Crystal, Space group, Case, Functional, Work function Φ [eV]
Ti7VN8(111) surface, Fm-3m, "terminated by half a layer of Ti, with 4 N beneath", DFT-r2SCAN, 3.78
HoPdBi, F-43m, "(111) surface, ending in Ho over Pd", DFT-r2SCAN, 3.25
NiAs-type RhBi(10-10) surface, -, "Bi-terminated, with 2 Rh beneath", DFT-r2SCAN, 4.37
Cr3PtN, P-4m2, "(101) surface, ending in 0.5 Cr (out of 2 Cr) over CrPtN", DFT-r2SCAN, 3.86
cubic Laves phase YCo2, Fd-3m, "(111) surface, ending in half a plane of Co over Y", DFT-r2SCAN, 2.60
orthorhombic TmBCO(011) surface, -, "terminated by half a layer of O, with O and Cu beneath", DFT-r2SCAN, 4.36
Zr2TiZn3(001) surface, P4/mmm, "Zn-terminated, with Ti beneath", DFT-r2SCAN, 4.49
La2Al2I(10-11) surface, P63/mmc, "La-terminated, with Al beneath", r2SCAN+rVV10, 3.49